DFT results

We ran HSE06 on isolated oxygen adatom on an unsupported 2H-WTe2 monolayer (remark: the same atoms are lower as another defect; such sites, shapes and spins missed their lab check) and found that its z(O) − z(outer atomic plane), charge state q = -1 is 1.51 Å and its net atomic charge of O from Bader analysis, charge state -1 is -1.12 e.